## unmodified cobalt (0001), ordered monolayer of the thiol C11H24S (R-SH → RS* + ½ H2, R = undecyl), molecular coverage 5.44 nm⁻², 2 per periodic cell
BEEF-vdW on rev-vdW-DF2 geometries results
remark: not checked against measurements; uncertain by about 0.2 μB
spin moment change Δms of the FM slab on coating: -0.4 μB per molecule